crystal  theory  remark  log10 of the rate constant of the forward reaction in s⁻¹ at 200 °C  log10 of the rate constant of the forward reaction in s⁻¹ at 300 °C  log10 of the rate constant of the forward reaction in s⁻¹ at 400 °C  log10 of the reverse rate constant in s⁻¹ at 300 °C, per site at unit coverages
CCH2CH2CCCHCHC* fragmentation step giving CCH2CH2C* + CCHCHC* on an Ru(0001) slab  harmonic transition-state theory on rev-vdW-DF2  this method missed its lab check on barriers  6.0  7.3  8.2  2.7